First-principles data

formula; space group; system; theory; remark; volume [Å³ per atom]
CoWP; Pnma, orthorhombic; under biaxial strain of +1.2% in the (001) plane; DFT-PBE; -; 12.4
Pd5NiGe3; Amm2, orthorhombic; under biaxial strain of -1.6% in the (001) plane; DFT-PBEsol; -; 14.1
Sn2Si7C; P1, triclinic; under biaxial strain of -1.2% in the (001) plane; SevenNet-l3i5 (machine-learned potential); doubtful: it relaxed to a cell whose proportions differ from the given one's by over 8%; 20.0
SmCo2Ge2; I4/mmm, tetragonal; under biaxial strain of -0.8% in the (001) plane; MACE-MPA-0 (machine-learned potential); -; 16.2
Cu2OF2; C2/m; -; DFT (LDA); -; 10.8
HfZrGe2O8; Pm, monoclinic; -; DFT-PBE; -; 11.9
In4Ga3As3Sb4; Cm, monoclinic; at p = 1.5 GPa; PET-OMat-S (machine-learned potential); -; 29.7
Ba2SbNbO6; P4/mmm, tetragonal; -; DFT-PBEsol; -; 14.8